r2SCAN meta-GGA run on monoclinic Sn5Te [C2/m, no. 12] finished: energy of formation = 0.19 eV per atom
r2SCAN+SOC run on trigonal ZnHg5Se4Te2 [P3m1, no. 156] finished: energy of formation = -0.30 eV per atom
r2SCAN+SOC run on tetragonal Zr2Ti2SnSb [I4mm, no. 107] finished: energy of formation = -0.62 eV per atom
r2SCAN meta-GGA run on β-SrHN finished: energy of formation = -0.82 eV per atom
r2SCAN+rVV10 run on tetragonal AgBSe2 [I-42d, no. 122] finished: energy of formation = -0.13 eV per atom
r2SCAN meta-GGA run on tetragonal YCuInGa4 [P4/mmm, no. 123] finished: energy of formation = -0.32 eV per atom
r2SCAN meta-GGA run on tetragonal IrNiCuAl3 [P4mm, no. 99] finished: energy of formation = -0.66 eV per atom
r2SCAN meta-GGA run on tetragonal BaSc2ZnSe5 [I4/mcm, no. 140] finished: energy of formation = -1.65 eV per atom
HSE06 hybrid DFT run on orthorhombic Zn2CdO3 [Cmc2_1, no. 36] finished: energy of formation = -1.37 eV per atom
r2SCAN meta-GGA run on tetragonal WIr2In [P4/mmm, no. 123] finished: energy of formation = -0.24 eV per atom
DFT (PBEsol) run on rhombohedral Ge5SSe2Te2 [R3m, no. 160] finished: energy of formation = -0.18 eV per atom
HSE06 hybrid DFT run on orthorhombic K3VO4 [Imm2, no. 44] finished: energy of formation = -2.16 eV per atom
DFT (PBEsol) run on LaYAuGe [Amm2] finished: energy of formation = -0.85 eV per atom
MS-PBEl run on Ag2CdSiSe2S2 [Pc] (remark: doubtful: it includes the strain energy of another functional's geometry) finished: energy of formation = -0.36 eV per atom
PBEsol+D3 run on rhombohedral NaLiSe [R-3m, no. 166] finished: energy of formation = -1.13 eV per atom
r2SCAN meta-GGA run on Sn2Ge3Se6 [C2] finished: energy of formation = -0.25 eV per atom
r2SCAN meta-GGA run on rhombohedral Ga4AlN4Sb [R3m, no. 160] finished: energy of formation = -0.54 eV per atom
DFT-LDA run on orthorhombic TiAgZnGa [Pmmm, no. 47] (remark: doubtful: it includes the strain energy of another functional's geometry) finished: energy of formation = -0.23 eV per atom
PET-MAD-S 1.6 (machine-learned potential) run on rhombohedral BeHg3TeS3 [R3m, no. 160] finished: energy of formation = -0.39 eV per atom
PET-OMAD-S (machine-learned potential) run on hexagonal TiGe [P6_3/mmc, no. 194] finished: energy of formation = -0.46 eV per atom
DFT (PBEsol) run on orthorhombic CsMgAuS2 [Cmme, no. 67] finished: energy of formation = -1.06 eV per atom
HSE06 hybrid DFT run on monoclinic TlCu3Se2 [C2/m, no. 12] finished: energy of formation = -0.32 eV per atom
OFR2 run on SrGa3Al [I4mm] finished: energy of formation = -0.41 eV per atom
SevenNet-0 (machine-learned potential) run on CoIrSb2Te2 [P21] finished: energy of formation = -0.34 eV per atom
rev-vdW-DF2 run on tetragonal AsOCl [P4/nmm, no. 129] finished: energy of formation = -0.96 eV per atom
RPA@r2SCAN run on cubic LaYInAl [F-43m, no. 216] finished: energy of formation = -0.50 eV per atom
rVV10 run on orthorhombic Ga2Se3 [Pnma, no. 62] finished: energy of formation = -0.45 eV per atom [experiment: Ga2Se3 (phase not stated): formation enthalpy -405.85 kJ/mol (298 K)]
WC run on tetragonal ordered Hg0.5Zn0.5Se [I-42d, no. 122] (remark: doubtful: it includes the strain energy of another functional's geometry) finished: energy of formation = -0.42 eV per atom
PET-OMat-S (machine-learned potential) run on hexagonal Ta4Co3 [P6/mmm, no. 191] finished: energy of formation = -0.17 eV per atom
r2SCAN meta-GGA run on tetragonal Zr2RuSi2 [P4/mbm, no. 127] finished: energy of formation = -0.97 eV per atom
MACE-MPA-0 (machine-learned potential) run on tetragonal ordered Sn0.5Si0.5O2 [I-4, no. 82] finished: energy of formation = -2.22 eV per atom
BEEF-vdW run on trigonal Nb4CN [P-3m1, no. 164] finished: energy of formation = -0.66 eV per atom